Within HSE06, Si on Y's site next to Si on Y's site in cubic Y2O3 in Ia-3 (charge +1, spin 1/2, on the Y site with 6 O at a mean 2.28 Å and the Y site with 6 O at a mean 2.28 Å, about C1 symmetry, nucleus: Y with 6 O at 2.25 to 2.81 Å, 3.82 Å from the atom with the most spin) (remark: hardly checked against measurements for such a metal; this charge is never the stable one; the orbital term is left out, and may be large; the isotropic part lacks core polarization) is found to have a smallest-magnitude principal value of the ⁸⁹Y hyperfine tensor of -59.6 MHz, an intermediate-magnitude principal value of the ⁸⁹Y hyperfine tensor of -61.3 MHz and a largest-magnitude principal value of the ⁸⁹Y hyperfine tensor of -76.2 MHz. Within binary-encounter-Bethe (BEB) theory on G0W0 levels//ωB97X-D3(BJ), gaseous Ir(dmae) (name: (2-dimethylaminoethoxo)iridium) (remark: not checked against measurements) is found to have a total electron ionization cross section at 8 eV of 1.36 Å², a total electron ionization cross section at 10 eV of 3.23 Å², a total electron ionization cross section at 12 eV of 5.14 Å², a total electron ionization cross section at 15 eV of 8.05 Å², a total electron ionization cross section at 20 eV of 13.2 Å² and a total electron ionization cross section at 30 eV of 20.3 Å². Within HSE06, the (Vac_As–Zn_Ga) defect complex in zinc-blende gallium monoarsenide (charge -1, spin 1/2, about Cs symmetry, nucleus: Zn with 3 As at 2.39 to 2.40 Å, part of the defect, 4.12 Å from the atom with the most spin) (remark: this charge is never the stable one; the isotropic part lacks core polarization) is found to have a principal component of A(⁶⁷Zn) with the smallest absolute value of -0.52 MHz, a zinc-67 hyperfine interaction along the principal axis of intermediate coupling strength of -0.68 MHz and a largest-magnitude principal value of the ⁶⁷Zn hyperfine tensor of -0.70 MHz. Within CCSD(T)//ωB97X-D3(BJ), gaseous Ge(OH)(Me-amd) (name: (N,N'-dimethylacetamidinato)(hydroxo)germanium) (remark: not checked against measurements) is found to have a first vertical ionization energy of 8.18 eV, an adiabatic ionization energy of 7.57 eV, an AEA (anion rearranges) of 0.05 eV and a vertical detachment energy of the isomerized anion of 1.00 eV. Within optB88-vdW//rev-vdW-DF2, C2 on Ru/Si-terminated RuSi(110) (CsCl type) with 14.4 Si/nm² precoverage (0.97 nm² cell) (remark: the same calculation in rev-vdW-DF2 missed its lab check on clean surfaces) is found to have a formation energy (reference species: CH4(g), H2(g)) of 3.91 eV and an adsorption energy difference from the bare surface (positive if weaker) of -0.32 eV. Within r2SCAN, the 11 O atoms (those within 4 Å of the defect) at interstitial H (charge -1; as H on metal; nearest metals Ga at 1.6 Å, In at 1.9 Å, Ga at 2.9 Å, Ga at 3.3 Å and In at 3.6 Å) in amorphous In-Ga oxide (In:Ga = 1:2) (remark: not checked against measurements; a learned potential made the glass; usually not the lowest form at this charge; without the cell's charged background, about 0.2 eV higher per unit of positive charge) is found to have an initial-state ⟨E_B(defect) − E_B(no defect)⟩ for the O 1s level of the same atoms of 0.00 eV. Within transition-state theory on PBEsol, Nb/Pt(111) (single adatom, B step, triangular microfacet) (remark: the same calculation in r2SCAN+rVV10 missed its lab check on barriers; the adatom is metastable, as it's lower once it enters or rearranges the surface) is found to have a k_hop,down per path (T = 25 °C) of 0.0045 s⁻¹, a k_hop,down per path (T = 100 °C) of 4.4 s⁻¹, a k_hop,down per path (T = 250 °C) of 11000 s⁻¹ and a k_hop,down per path (T = 400 °C) of 880000 s⁻¹. The S_i defect in pentatitanium trisilicide in P63/mcm (most stable site, S next to 6 Ti, S taken from S2 gas) was studied in r2SCAN+rVV10 on rescaled r2SCAN geometries (remark: not checked against measurements), where its dissolution energy neglecting zero-point vibrations equals -3.97 eV and its E_sol incl. r2SCAN ZPE equals -3.93 eV.